Calculated properties

Within Boltzmann equation in the hybrid HSE06, scheelite YLF (temperature: 100) is found to have a mean lattice thermal conductivity at 100 K by the Boltzmann equation in HSE06 of 28.23 W/(m K), a lattice thermal conductivity in its worst direction at 100 K by the Boltzmann equation in HSE06 of 26.23 W/(m K), a ratio of the best direction's lattice thermal conductivity to the worst's at 100 K by the Boltzmann equation in HSE06 of 1.23, a mean width of the phonons, as a share of their frequency, at 100 K by the Boltzmann equation in HSE06 of 0.40 % and a share of the lattice thermal conductivity that is tunnelling between modes at 100 K by the Boltzmann equation in HSE06 of 0.41 %.
Within Boltzmann equation in the hybrid HSE06, CaBeF4 (calcium fluoroberyllate) (No. 88) (temperature: 100) is found to have a mean lattice thermal conductivity at 100 K by the Boltzmann equation in HSE06 of 15.30 W/(m K), a lattice thermal conductivity in its worst direction at 100 K by the Boltzmann equation in HSE06 of 10.83 W/(m K), a ratio of the best direction's lattice thermal conductivity to the worst's at 100 K by the Boltzmann equation in HSE06 of 1.62, a mean width of the phonons, as a share of their frequency, at 100 K by the Boltzmann equation in HSE06 of 0.51 % and a share of the lattice thermal conductivity that is tunnelling between modes at 100 K by the Boltzmann equation in HSE06 of 0.68 %.